ωB97M-V/SMD//B3LYP-D4 gives the first intermediate in the aqueous oxidation of the Si-Si bond of SiH(SiH3)F-SiH3 (a cluster model of silicon) by HO2⁻ (3 further explicit waters, etchant at 1 mol/L, multistep oxidation; at this point: adduct) a Si–Si(leaving group) Wiberg bond index of 0.96, an IAO partial charge of the central Si of 0.74 e, an IAO atomic charge on the departing Si atom of 0.35 e and a Wiberg bond index of the newly formed Si–O bond of 0.29.
ωB97M-V/SMD//B3LYP-D4 predicts that the first intermediate in the aqueous cleavage of the Si-Si bond of SiH(OSiH3)(SiH3)-SiH3 (a cluster model of silicon's native oxide) by HF2⁻ (3 further explicit waters, etchant at 1 mol/L, associative path; at this point: adduct) has a Si–Si(leaving group) Wiberg bond index of 0.95, an IAO partial charge of the central Si of 0.72 e, an IAO atomic charge on the departing Si atom of 0.33 e and a Wiberg bond index of the newly formed Si–F bond of 0.32.
ωB97M-V/SMD//B3LYP-D4 predicts that the first transition state in the aqueous oxidation of the Si-Si bond of SiH2-SiH2 in the ring SiH2(SiH2)4 (a cluster model of amorphous silicon) by HO2⁻ (3 further explicit waters, etchant at 1 mol/L, multistep oxidation; at this point: Si-O forms) has a Si–Si(leaving group) Wiberg bond index of 0.99, an IAO partial charge of the central Si of 0.29 e, an IAO atomic charge on the departing Si atom of 0.22 e and a Si-O Wiberg bond order (forming bond) of 0.14.
ωB97M-V/SMD//B3LYP-D4 gives the transition state in the aqueous oxidation of the Si-Si bond of Si(SiH3)3-SiH3 (a cluster model of silicon) by peracetic acid (3 further explicit waters, etchant at 1 mol/L, one-step oxidation; at this point: 2 Si-O bonds form, Si-Si breaks, O-O breaks and 3 H transfers) a Si–Si(leaving group) Wiberg bond index of 0.74, an IAO partial charge of the central Si of -0.20 e, an IAO atomic charge on the departing Si atom of 0.64 e and a Si-O Wiberg bond order (forming bond) of 0.14.
ωB97M-V/SMD//B3LYP-D4 predicts that aqueous Si(BH3⁻)(SiH3)(OH)-SiH3 (before any attack on the bond shown by the dash) (remark: continuum solvation is poor at so high a charge) has a Si–Si(leaving group) Wiberg bond index of 0.94, an IAO partial charge of the central Si of 0.69 e, an IAO atomic charge on the departing Si atom of 0.30 e, a highest occupied MO energy of -8.431 eV and a LUMO eigenvalue (state may have diffuse character) of 0.899 eV.
ωB97M-V/SMD//B3LYP-D4 gives the intermediate in the aqueous oxidation of the Si-Si bond of SiH(OH)-SiH2 in the ring SiH(OH)(SiH2)4 (a cluster model of amorphous silicon) by peracetic acid (3 further explicit waters, etchant at 1 mol/L, multistep oxidation; at this point: adduct) a Si–Si(leaving group) Wiberg bond index of 0.93, an IAO partial charge of the central Si of 0.78 e and an IAO atomic charge on the departing Si atom of 0.16 e.
ωB97M-V/SMD//B3LYP-D4 gives the first transition state in the aqueous cleavage of the Si-Si bond of SiH2(OH)-SiH(SiH3)2 (a cluster model of silicon) by water (3 further explicit waters, in pure water, direct path with no adduct; at this point: Si-O forms, Si-Si breaks and H transfer) a Si–Si(leaving group) Wiberg bond index of 0.38, an IAO partial charge of the central Si of 1.23 e, an IAO atomic charge on the departing Si atom of -0.34 e and a Si-O Wiberg bond order (forming bond) of 0.60.
ωB97M-V/SMD//B3LYP-D4 predicts that the first intermediate in the aqueous cleavage of the Si-Si bond of SiH2(SiH3)-SiH3 (a cluster model of silicon) by F⁻ (1 further explicit water, etchant at 1 mol/L, associative path; at this point: adduct) has a Si–Si(leaving group) Wiberg bond index of 0.98, an IAO partial charge of the central Si of 0.41 e, an IAO atomic charge on the departing Si atom of 0.35 e and a Wiberg bond index of the newly formed Si–F bond of 0.26.
ωB97M-V/SMD//B3LYP-D4 predicts that the first intermediate in the aqueous cleavage of the Si-Si bond of Si(OH)3-SiH3 (a cluster model of silicon) by F⁻ (3 further explicit waters, etchant at 1 mol/L, associative path; at this point: adduct) has a Si–Si(leaving group) Wiberg bond index of 0.86, an IAO partial charge of the central Si of 1.56 e, an IAO atomic charge on the departing Si atom of 0.25 e and a Wiberg bond index of the newly formed Si–F bond of 0.43.
ωB97M-V/SMD//B3LYP-D4 gives the first transition state in the aqueous cleavage of the Si-Si bond of Si(SiH3)2(OH)-SiH3 (a cluster model of silicon) by F⁻ (3 further explicit waters, etchant at 1 mol/L, associative path; at this point: Si-F forms) a Si–Si(leaving group) Wiberg bond index of 0.89, an IAO partial charge of the central Si of 0.64 e, an IAO atomic charge on the departing Si atom of 0.26 e and a Si-F Wiberg bond order (forming bond) of 0.20.
ωB97M-V/SMD//B3LYP-D4 predicts that the second transition state in the aqueous oxidation of the Si-Si bond of SiH2(OH)-Si(SiH3)3 (a cluster model of silicon) by H2O2 (3 further explicit waters, etchant at 1 mol/L, multistep oxidation; at this point: 2 H transfers) has a Si–Si(leaving group) Wiberg bond index of 0.85, an IAO partial charge of the central Si of 0.92 e and an IAO atomic charge on the departing Si atom of -0.25 e.
ωB97M-V/SMD//B3LYP-D4 gives the first intermediate in the aqueous cleavage of the Si-Si bond of SiF-Si at a corner of a ten-atom cage cut from silicon and capped with H, as on a (111) face (a cluster model of silicon) by HF (3 further explicit waters, etchant at 1 mol/L, associative path; at this point: adduct) a Si–Si(leaving group) Wiberg bond index of 0.78, an IAO partial charge of the central Si of 0.84 e and an IAO atomic charge on the departing Si atom of 0.05 e.
ωB97M-V/SMD//B3LYP-D4 predicts that the intermediate in the aqueous cleavage of the Si-Si bond of Si(OH)F2-SiH3 (a cluster model of silicon) by water (3 further explicit waters, in pure water, associative path; at this point: adduct) has a Si–Si(leaving group) Wiberg bond index of 0.89, an IAO partial charge of the central Si of 1.59 e and an IAO atomic charge on the departing Si atom of 0.29 e.
ωB97M-V/SMD//B3LYP-D4 gives the first intermediate in the aqueous cleavage of the Si-Si bond of SiH2(SiH3)-SiH3 (a cluster model of silicon) by HO2⁻ (keeping its O-O bond) (3 further explicit waters, etchant at 1 mol/L, associative path; at this point: adduct) a Si–Si(leaving group) Wiberg bond index of 0.95, an IAO partial charge of the central Si of 0.36 e, an IAO atomic charge on the departing Si atom of 0.34 e and a Wiberg bond index of the newly formed Si–O bond of 0.30.
ωB97M-V/SMD//B3LYP-D4 predicts that the first transition state in the aqueous oxidation of the Si-Si bond of Si(SiH3)2(OH)-SiH3 (a cluster model of silicon) by HO2⁻ (2 further explicit waters, etchant at 1 mol/L, multistep oxidation; at this point: Si-O forms) has a Si–Si(leaving group) Wiberg bond index of 0.93, an IAO partial charge of the central Si of 0.61 e, an IAO atomic charge on the departing Si atom of 0.33 e and a Si-O Wiberg bond order (forming bond) of 0.18.
ωB97M-V/SMD//B3LYP-D4 gives the first transition state in the aqueous cleavage of the Si-Si bond of Si(SiH3)F2-SiH3 (a cluster model of silicon) by HF (4 further explicit waters, etchant at 1 mol/L, associative path; at this point: Si-F forms and H transfer) a Si–Si(leaving group) Wiberg bond index of 0.94, an IAO partial charge of the central Si of 1.15 e, an IAO atomic charge on the departing Si atom of 0.37 e and a Si-F Wiberg bond order (forming bond) of 0.11.
ωB97M-V/SMD//B3LYP-D4 predicts that the second transition state in the aqueous cleavage of the Si-Si bond of Si(SiH3)(OH)F-SiH3 (a cluster model of silicon) by F⁻ (3 further explicit waters, etchant at 1 mol/L, associative path; at this point: Si-Si breaks) has a Si–Si(leaving group) Wiberg bond index of 0.21, an IAO partial charge of the central Si of 1.55 e and an IAO atomic charge on the departing Si atom of -0.25 e.
ωB97M-V/SMD//B3LYP-D4 gives the first intermediate in the aqueous cleavage of the Si-Si bond of Si(SiH3)2(OH)-SiH3 (a cluster model of silicon) by OH⁻ (1 further explicit water, etchant at 1 mol/L, associative path; at this point: adduct) a Si–Si(leaving group) Wiberg bond index of 0.90, an IAO partial charge of the central Si of 0.80 e and an IAO atomic charge on the departing Si atom of 0.27 e.
ωB97M-V/SMD//B3LYP-D4 predicts that the second transition state in the aqueous oxidation of the Si-Si bond of Si(OH)3-SiH3 (a cluster model of silicon) by H2O2 with NH3 (3 further explicit waters, etchant at 1 mol/L, its parts already together, multistep oxidation; at this point: Si-O forms, Si-Si breaks, O-O breaks and H transfer) has a Si–Si(leaving group) Wiberg bond index of 0.66, an IAO partial charge of the central Si of 1.60 e and an IAO atomic charge on the departing Si atom of 0.29 e.
ωB97M-V/SMD//B3LYP-D4 gives the first transition state in the aqueous cleavage of the Si-Si bond of Si(SiH3)F2-SiH3 (a cluster model of silicon) by HF with acetic acid (3 further explicit waters, etchant at 1 mol/L, its parts already together, associative path; at this point: Si-F forms and 2 H transfers) a Si–Si(leaving group) Wiberg bond index of 0.94, an IAO partial charge of the central Si of 1.15 e, an IAO atomic charge on the departing Si atom of 0.36 e and a Si-F Wiberg bond order (forming bond) of 0.16.
ωB97M-V/SMD//B3LYP-D4 gives the second transition state in the aqueous cleavage of the Si-Si bond of Si(OH)3-SiH3 (a cluster model of silicon) by HF (3 further explicit waters, etchant at 1 mol/L, associative path; at this point: Si-Si breaks and 3 H transfers) a Si–Si(leaving group) Wiberg bond index of 0.12, an IAO partial charge of the central Si of 1.97 e and an IAO atomic charge on the departing Si atom of -0.31 e.
ωB97M-V/SMD//B3LYP-D4 predicts that the third transition state in the aqueous cleavage of the Si-Si bond of SiH(OSiH3)(SiH3)-SiH3 (a cluster model of silicon's native oxide) by water (3 further explicit waters, in pure water, associative path; at this point: Si-Si breaks and 2 H transfers) has a Si–Si(leaving group) Wiberg bond index of 0.15, an IAO partial charge of the central Si of 1.15 e and an IAO atomic charge on the departing Si atom of -0.26 e.
ωB97M-V/SMD//B3LYP-D4 gives the first intermediate in the aqueous cleavage of the Si-Si bond of SiH(NH2)2-SiH3 (a cluster model of silicon-rich nitride) by OH⁻ (3 further explicit waters, etchant at 1 mol/L, associative path; at this point: adduct) a Si–Si(leaving group) Wiberg bond index of 0.87, an IAO partial charge of the central Si of 1.18 e, an IAO atomic charge on the departing Si atom of 0.24 e and a Wiberg bond index of the newly formed Si–O bond of 0.46.
ωB97M-V/SMD//B3LYP-D4 predicts that the second transition state in the aqueous cleavage of the Si-Si bond of Si(OH)3-SiH3 (a cluster model of silicon) by water (4 further explicit waters, in pure water, associative path; at this point: Si-Si breaks and 2 H transfers) has a Si–Si(leaving group) Wiberg bond index of 0.33, an IAO partial charge of the central Si of 1.82 e and an IAO atomic charge on the departing Si atom of -0.20 e.
ωB97M-V/SMD//B3LYP-D4 gives the first intermediate in the aqueous cleavage of the Si-Si bond of SiH2(SiH3)-SiH3 (a cluster model of silicon) by water (helped by ethylenediamine) (3 further explicit waters, etchant at 1 mol/L, associative path; at this point: adduct) a Si–Si(leaving group) Wiberg bond index of 0.96, an IAO partial charge of the central Si of 0.41 e, an IAO atomic charge on the departing Si atom of 0.32 e and a Wiberg bond index of the newly formed Si–O bond of 0.36.
ωB97M-V/SMD//B3LYP-D4 predicts that the first intermediate in the aqueous cleavage of the Si-Si bond of Si(OH)F2-SiH3 (a cluster model of silicon) by F⁻ (3 further explicit waters, etchant at 1 mol/L, associative path; at this point: adduct) has a Si–Si(leaving group) Wiberg bond index of 0.88, an IAO partial charge of the central Si of 1.65 e and an IAO atomic charge on the departing Si atom of 0.25 e.
ωB97M-V/SMD//B3LYP-D4 gives the first transition state in the aqueous cleavage of the Si-Si bond of SiH2(OH)-Si(GeH3)3 (a cluster model of SiGe) by HF (3 further explicit waters, etchant at 1 mol/L, associative path; at this point: Si-F forms and 2 H transfers) a Si–Si(leaving group) Wiberg bond index of 0.91, an IAO partial charge of the central Si of 0.93 e, an IAO atomic charge on the departing Si atom of -0.10 e and a Si-F Wiberg bond order (forming bond) of 0.31.
ωB97M-V/SMD//B3LYP-D4 gives the first transition state in the aqueous cleavage of the Si-Si bond of Si(OH)3-SiH2BH3⁻ (a cluster model of boron-doped silicon) by F⁻ (3 further explicit waters, etchant at 1 mol/L, associative path; at this point: Si-F forms) (remark: continuum solvation is poor at so high a charge) a Si–Si(leaving group) Wiberg bond index of 0.90, an IAO partial charge of the central Si of 1.49 e, an IAO atomic charge on the departing Si atom of 0.24 e and a Si-F Wiberg bond order (forming bond) of 0.20.
ωB97M-V/SMD//B3LYP-D4 gives the first transition state in the aqueous cleavage of the Si-Si bond of Si(SiH3)2F-SiH3 (a cluster model of silicon) by HF (3 further explicit waters, etchant at 1 mol/L, associative path; at this point: Si-F forms and H transfer) a Si–Si(leaving group) Wiberg bond index of 0.97, an IAO partial charge of the central Si of 0.57 e, an IAO atomic charge on the departing Si atom of 0.39 e and a Si-F Wiberg bond order (forming bond) of 0.14.
ωB97M-V/SMD//B3LYP-D4 predicts that the first intermediate in the aqueous cleavage of the Si-Si bond of Si(SiH3)2(OH)-SiH3 (a cluster model of silicon) by water (6 further explicit waters, in pure water, associative path; at this point: adduct) has a Si–Si(leaving group) Wiberg bond index of 0.78, an IAO partial charge of the central Si of 0.71 e and an IAO atomic charge on the departing Si atom of 0.14 e.
ωB97M-V/SMD//B3LYP-D4 predicts that the second transition state in the aqueous cleavage of the Si-Si bond of Si(OH)3-SiH3 (a cluster model of silicon) by HF with acetic acid (3 further explicit waters, etchant at 1 mol/L, its parts already together, associative path; at this point: Si-Si breaks and H transfer) has a Si–Si(leaving group) Wiberg bond index of 0.16, an IAO partial charge of the central Si of 1.95 e and an IAO atomic charge on the departing Si atom of -0.30 e.
ωB97M-V/SMD//B3LYP-D4 gives the first transition state in the aqueous cleavage of the Si-Si bond of Si(OH)F2-SiH3 (a cluster model of silicon) by OH⁻ (3 further explicit waters, etchant at 1 mol/L, associative path; at this point: Si-O forms and 2 H transfers) a Si–Si(leaving group) Wiberg bond index of 0.90, an IAO partial charge of the central Si of 1.60 e, an IAO atomic charge on the departing Si atom of 0.30 e and a Si-O Wiberg bond order (forming bond) of 0.25.